Calculated properties

bare Cu(110), surface Cu atom (bonded to H and 7 Cu; level with the adsorbate-free surface's top heavy atom; one of 2 alike) beside the adsorbed product of the step N2H4 → NHNH2* + H* (N2H4 dissociates at a bond to H), coverage 0.93 per nm² / RPBE ΔSCF on r2SCAN+rVV10 geometries (remark: the product may have lower forms) / Cu 2p3/2 binding energy (referenced to the Fermi level, calibrated to one measured line) 932.62 eV / Cu 2p3/2 relative binding energy (substrate line set to zero) -0.19 eV